Simulation summary

Task: estimate the HSE06 ΔSCF on r2SCAN geometries result for a Ga atom (neighbours O at 1.83, 1.84 and 1.91 Å; H at 1.55 Å; nearest metal Ga at 2.98 Å; 1.55 Å from the defect) at interstitial H (charge -1; as H on metal; nearest metals Ga at 1.6 Å, Zn at 2.2 Å, Zn at 2.8 Å, Ga at 2.9 Å and Ga at 3.0 Å) in amorphous ternary oxide containing gallium and zinc in a mole ratio of 5 to 1 (remark: not checked against measurements; a learned potential made the glass; usually not the lowest form at this charge; without the cell's charged background, about 0.2 eV higher per unit of positive charge).
Answer: Ga 2p XPS binding energy shift vs. the mean over Ga atoms in the defect-free film -0.07 eV